bismuth magnesium vanadium oxide BiMg2VO6 (Pnma); r²SCAN; formation enthalpy -2.48 eV/atom
thulium copper antimonide Tm6CuSb2 (P-62m); r²SCAN; formation enthalpy -0.68 eV/atom
Ca3AsN (Pnma); r²SCAN; formation enthalpy -1.30 eV/atom
B17PN18 (P3m1); HSE06+D3; formation enthalpy -1.25 eV/atom